According to mBEEF, CaAu3SnGe (P-6m2) has an electronic DOS in a window of about ±0.2 eV centered on the Fermi energy of 0.422 states/eV per atom.

At the r2SCAN+D3(BJ)-ATM level, Cu2HgSnSe3Te (Cm) (-1.5% biaxial strain in the (010) plane, other dimensions held) shows an electronic DOS in a window of about ±0.2 eV centered on the Fermi energy of 0.050 states/eV per atom, a strain energy of 5.103 meV per atom and a ⟨σ_∥⟩ (tension positive) of -2.182 GPa.

According to vdW-DF2, ScNi2Si2 (I4/mmm) has an electronic DOS in a window of about ±0.2 eV centered on the Fermi energy of 0.731 states/eV per atom.

According to DFT-LDA, gamma-MoC (P-6m2) (-1% biaxial strain in the (0001) plane) has an electronic DOS in a window of about ±0.2 eV centered on the Fermi energy of 0.204 states/eV per atom, an average Fermi velocity of 5.796 10⁵ m/s, a strain energy of 5.407 meV per atom and a ⟨σ_∥⟩ (tension positive) of -8.861 GPa.

According to DFT (PBEsol), Cr2N (P63/mmc) has an electronic DOS in a window of about ±0.2 eV centered on the Fermi energy of 1.018 states/eV per atom.

According to DFT (PBEsol), CaMgIn (P4/nmm) has an electronic DOS in a window of about ±0.2 eV centered on the Fermi energy of 0.443 states/eV per atom.

At the HSEsol level, Ni6Zn2C (Fm-3m) shows an electronic DOS in a window of about ±0.2 eV centered on the Fermi energy of 0.094 states/eV per atom.

According to DFT-LDA, PtRh4Ti5 (P4/mmm) has an electronic DOS in a window of about ±0.2 eV centered on the Fermi energy of 1.169 states/eV per atom.

At the DFT (PBEsol) level, Zr2NbSb (Ama2) shows an electronic DOS in a window of about ±0.2 eV centered on the Fermi energy of 1.367 states/eV per atom, a Hill shear modulus of 25.65 GPa, a Hill-averaged Young's modulus of 72.29 GPa, a Hill-averaged Poisson ratio of 0.409, a v_L (polycrystal) of 4.509 km/s and a transverse wave speed c_T in a polycrystalline solid of 1.769 km/s.

At the DFT (PBEsol) level, Ti2Co3 (I4/mmm) (on the lattice of Fe2Co3) shows an electronic DOS in a window of about ±0.2 eV centered on the Fermi energy of 0.865 states/eV per atom, a spin polarization near the Fermi level of -24.42 % and a largest on-site spin moment of 0.562 Bohr magnetons.

At the mBEEF level, ScZrZn (P4/nmm) (on the lattice of ScZrAl) shows an electronic DOS in a window of about ±0.2 eV centered on the Fermi energy of 1.087 states/eV per atom.

According to MS-B86bl, MoNiCu2 (P4mm) (remark: doubtful: the average over energy may be far from the value at the Fermi level itself, and can even change the other way) has an electronic DOS in a window of about ±0.2 eV centered on the Fermi energy of 0.674 states/eV per atom.

According to DFT (PBEsol), BaIn2Ga2 (I4/mmm) (+3.6% biaxial strain in the (110) plane) has an electronic DOS in a window of about ±0.2 eV centered on the Fermi energy of 0.317 states/eV per atom, a strain energy of 17.72 meV per atom and a ⟨σ_∥⟩ (tension positive) of 2.890 GPa.

At the HSE06 hybrid DFT level, K2AuBr2Cl2 (Cmmm) shows an electronic DOS in a window of about ±0.2 eV centered on the Fermi energy of 0.431 states/eV per atom.

According to DFT (PBEsol), BaLaCuS4 (I4mm) has an electronic DOS in a window of about ±0.2 eV centered on the Fermi energy of 0.342 states/eV per atom, a Hill shear modulus of 31.63 GPa, a Hill-averaged Young's modulus of 83.37 GPa, an elastic modulus C11 of 117.6 GPa, an elastic modulus C12 of 63.59 GPa and an elastic modulus C13 of 49.52 GPa.

According to DFT (PBEsol), Ti4CuGa (I422) has an electronic DOS in a window of about ±0.2 eV centered on the Fermi energy of 1.293 states/eV per atom, a Hill shear modulus of 37.94 GPa, a Hill-averaged Young's modulus of 103.8 GPa, an elastic modulus C11 of 176.1 GPa, an elastic modulus C12 of 97.90 GPa and an elastic modulus C13 of 112.9 GPa.

According to LAK, ordered TiIn0.5Ga0.5 (P4/mmm) has an electronic DOS in a window of about ±0.2 eV centered on the Fermi energy of 0.649 states/eV per atom and an average Fermi velocity of 3.695 10⁵ m/s.

At the HSE03 level, ScAuCu (Cmcm) shows an electronic DOS in a window of about ±0.2 eV centered on the Fermi energy of 0.416 states/eV per atom.

According to revTPSS, TaPd2Pt (P4/mmm) has an electronic DOS in a window of about ±0.2 eV centered on the Fermi energy of 1.441 states/eV per atom and an average Fermi velocity of 2.236 10⁵ m/s.

At the r2SCAN meta-GGA level, Cu2SiSe3 (Imm2) (at 1 GPa) shows an electronic DOS in a window of about ±0.2 eV centered on the Fermi energy of 0.070 states/eV per atom.

At the HISS level, FrPdSe2 (Cmcm) shows an electronic DOS in a window of about ±0.2 eV centered on the Fermi energy of 0.782 states/eV per atom.

At the DFT (PBEsol) level, TaPt (R-3m) shows an electronic DOS in a window of about ±0.2 eV centered on the Fermi energy of 0.710 states/eV per atom, an average Fermi velocity of 5.832 10⁵ m/s, a Hill shear modulus of 101.3 GPa, a Hill-averaged Young's modulus of 268.1 GPa, a polarization-averaged intraband plasma energy of 6.924 eV and a Drude ħω_p (ab-plane component) of 7.655 eV.

At the DFT (PBEsol) level, CaPtSn (P4/nmm) shows an electronic DOS in a window of about ±0.2 eV centered on the Fermi energy of 0.586 states/eV per atom.

At the HISS level, GaRh3 (I4/mmm) shows an electronic DOS in a window of about ±0.2 eV centered on the Fermi energy of 0.284 states/eV per atom and an average Fermi velocity of 4.437 10⁵ m/s.